Simulation summary

| compound | theory | remark | Cahill-Pohl minimum thermal conductivity at 300 K [W/(m K)] | Cahill-Pohl minimum thermal conductivity at high temperature [W/(m K)] | longitudinal speed of sound [km/s] | transverse speed of sound [km/s] |
|---|---|---|---|---|---|---|
| Si21.1Al14.7O64.2 glass | r2SCAN+rVV10 | a learned potential made the glass | 1.1 | 1.3 | 6.04 | 3.59 |
| amorphous N53Si42O5 at 2.909 g/cm³ | r2SCAN+rVV10 | a learned potential made the glass | 1.6 | 2.3 | 9.72 | 5.80 |
| amorphous As29Te56Se15 | r2SCAN+rVV10 | a learned potential made the glass; its conductivities tend to be high | 0.24 | 0.24 | 2.16 | 1.17 |
| silicon-arsenic-antimony-selenium glass (12 at.% Si, 17 at.% As, 27 at.% Sb and 44 at.% Se) | r2SCAN+rVV10 | a learned potential made the glass; its conductivities tend to be high | 0.27 | 0.28 | 2.32 | 1.24 |
| La15Hf12.4Al10.1O62.5 glass | r2SCAN+rVV10 | a learned potential made the glass | 0.87 | 0.97 | 4.90 | 2.57 |
| Ta18.9Sr5.8Zr5.8Si1.6O67.9 glass | r2SCAN+rVV10 | a learned potential made the glass | 0.76 | 0.82 | 4.12 | 2.24 |
| (Al0.5Bi0.5)2O3 glass | r2SCAN+rVV10 | a learned potential made the glass | 0.69 | 0.73 | 3.73 | 2.08 |
| Si0.103C0.808N0.09:H glass (22 at.% H, ρ = 1.987 g/cm³) | r2SCAN+rVV10 | a learned potential made the glass | 1.7 | 2.5 | 9.03 | 5.19 |
| germanium-tellurium glass (44 at.% Ge and 56 at.% Te) | r2SCAN+rVV10 | a learned potential made the glass; its conductivities tend to be high | 0.29 | 0.29 | 2.47 | 1.38 |
| ITZO glass (In:Zn:Sn = 75:19:6) | r2SCAN+rVV10 | a learned potential made the glass | 0.90 | 1.0 | 5.00 | 2.48 |
| germanium-tellurium-selenium glass (48 at.% Ge, 29 at.% Te and 23 at.% Se) | r2SCAN+rVV10 | a learned potential made the glass; its conductivities tend to be high | 0.33 | 0.34 | 2.66 | 1.49 |
| Ti19.8Ge7.1Nb5.5O67.6 glass | r2SCAN+rVV10 | a learned potential made the glass | 1.0 | 1.2 | 5.40 | 2.89 |
| amorphous B42N36Si22 at 2.821 g/cm³ | r2SCAN+rVV10 | a learned potential made the glass | 1.7 | 2.9 | 10.6 | 6.19 |
| IGTO glass (Sn:Ga:In = 56:23:21) | r2SCAN+rVV10 | a learned potential made the glass | 0.94 | 1.1 | 5.16 | 2.64 |
| Ta19.3Si10.8O69.9 glass | r2SCAN+rVV10 | a learned potential made the glass | 0.74 | 0.79 | 3.96 | 2.30 |
| Si0.296C0.568N0.136:H glass (19 at.% H, ρ = 2.777 g/cm³) | r2SCAN+rVV10 | a learned potential made the glass | 1.8 | 3.2 | 11.0 | 6.24 |